| formula | space group | functional | formation energy referenced to the R-3m phases of Rh4Co and Rh4Ni [meV per atom] | isotropic Poisson ratio (VRH) | isotropic aggregate VP [km/s] | polycrystalline transverse sound velocity [km/s] | ΘD (elastic) [K] |
|---|---|---|---|---|---|---|---|
| Rh8CoNi | P2/m, No. 10 | DFT (PBEsol) | -0.487 | 0.258 | 6.406 | 3.661 | 515.0 |